Simulation summary

Compound & Symmetry & System & measured & Functional & Result \\
\hline
MgZnS$_{2}$ & No. 166 & - & - & r2SCAN+rVV10 & ρ$_{calc}$ 3.81 g/cm3; energy relative to competing phases 157 meV per atom; cohesive energy E$_{c}$ 3.59 eV atom⁻¹ \\
ScCo3 & Pm-3m & - & - & DFT (r2SCAN) & ρ$_{calc}$ 7.17 g/cm3; energy relative to competing phases 190 meV per atom; cohesive energy E$_{c}$ 4.57 eV atom⁻¹; DOS at the Fermi level 0.63 per eV per atom \\
TiHg & No. 129 & treated as non-magnetic & - & DFT (r2SCAN) & ρ$_{calc}$ 10.86 g/cm3; cohesive energy E$_{c}$ 2.61 eV atom⁻¹; DOS at the Fermi level 0.71 per eV per atom \\
Lu$_{2}$O$_{2}$Te & No. 139 & - & - & r2SCAN+rVV10 & ρ$_{calc}$ 9.50 g/cm3; cohesive energy E$_{c}$ 6.68 eV atom⁻¹ \\
LaBiTe$_{3}$ & No. 12 & - & - & r2SCAN+rVV10 & ρ$_{calc}$ 6.94 g/cm3; energy relative to competing phases 102 meV per atom; cohesive energy E$_{c}$ 3.83 eV atom⁻¹ \\
BPN$_{2}$F$_{2}$ & No. 7 & - & - & optB86b-vdW & ρ$_{calc}$ 2.74 g/cm3 \\
double perovskite Ba$_{2}$InUO$_{6}$ & - & - & - & r2SCAN+U & ρ$_{calc}$ 7.58 g/cm3; energy relative to competing phases 6 meV per atom \\
CrF$_{4}$ & No. 109 & - & CrF4 (amorphous): density 2.89 g/cm³ & DFT (r2SCAN) & ρ$_{calc}$ 3.56 g/cm3; energy relative to competing phases -3 meV per atom; cohesive energy E$_{c}$ 4.09 eV atom⁻¹ \\
LiMnFeF$_{6}$ & No. 150 & - & - & r2SCAN+U & ρ$_{calc}$ 3.72 g/cm3; energy relative to competing phases 12 meV per atom \\
MnFeCo$_{2}$ & No. 225 & - & - & DFT (r2SCAN) & ρ$_{calc}$ 8.26 g/cm3; cohesive energy E$_{c}$ 4.54 eV atom⁻¹; DOS at the Fermi level 0.394 per eV per atom \\
ThCr2Si2-type HoIr$_{2}$Si$_{2}$ & - & - & - & DFT (PBE) & ρ$_{calc}$ 12.19 g/cm3; energy relative to competing phases -94 meV per atom; DOS at the Fermi level 0.39 per eV per atom \\
K$_{2}$CrTcO$_{6}$ & No. 225 & - & - & r2SCAN+U & ρ$_{calc}$ 4.69 g/cm3; energy relative to competing phases 124 meV per atom \\
FeVOF$_{5}$ & No. 4 & - & - & DFT (PBE) & ρ$_{calc}$ 3.17 g/cm3; cohesive energy E$_{c}$ 4.86 eV atom⁻¹; DOS at the Fermi level 0.23 per eV per atom \\
TlMnCl$_{3}$ & No. 127 & - & TlMnCl3 (phase not stated): density 4.74 g/cm³ (297 K, immersion in n-dodecane) & r2SCAN+U & ρ$_{calc}$ 4.81 g/cm3; energy relative to competing phases 11 meV per atom \\
Mn2RuPd9 & Cmmm & - & - & DFT (r2SCAN) & ρ$_{calc}$ 10.87 g/cm3; energy relative to competing phases 57 meV per atom; cohesive energy E$_{c}$ 4.34 eV atom⁻¹; DOS at the Fermi level 0.65 per eV per atom \\
Ba$_{2}$Y$_{5}$H$_{12}$ & No. 139 & - & - & DFT (r2SCAN) & ρ$_{calc}$ 4.21 g/cm3; energy relative to competing phases 38 meV per atom; cohesive energy E$_{c}$ 3.47 eV atom⁻¹; DOS at the Fermi level 0.27 per eV per atom \\